AgAlSiTe4 (I-4, no. 82) by DFT-r2SCAN → mean electron effective mass 0.49 electron masses
Rb2HgSiSe4 (I-42m) by r2SCAN+SOC (remark: doubtful) → mean electron effective mass 0.35 electron masses
K3Ta2NbO9 (P-3m1, no. 164) by DFT-r2SCAN → mean electron effective mass 0.43 electron masses
Sr2Bi2O2S3 (C2/m, no. 12) by DFT-PBEsol → mean electron effective mass 0.40 electron masses
Cs2KRbAu2P2 (Pm, no. 6) by WC (remark: doubtful) → mean electron effective mass 0.47 electron masses
MgBe3Se4 (P-43m, no. 215) by DFT-r2SCAN → mean electron effective mass 0.40 electron masses
LaInSe2 (Pmn21) by HISS → mean electron effective mass 1.78 electron masses
CsLiCdO2 (C2/m, no. 12) by DFT-r2SCAN → mean electron effective mass 0.35 electron masses
AsSb3STe5 (R3m, no. 160) by rVV10 (remark: doubtful: the gap is so narrow that the bands may be inverted) → mean electron effective mass 0.38 electron masses
MgZn2SeTe2 (P3m1, no. 156) by DFT-HSE06 → mean electron effective mass 0.16 electron masses
Zn8SeTe7 (P3m1) by DFT (LDA) → mean electron effective mass 0.09 electron masses
RbH2SI (Pmma) by r2SCAN+D3(BJ)-ATM → mean electron effective mass 0.43 electron masses